Task: estimate the r²SCAN result for the tetragonal Nb5Cr4Fe (110) surface in P4/mmm (6.5 Å thick).
Answer: γ_surf 2.33 J/m²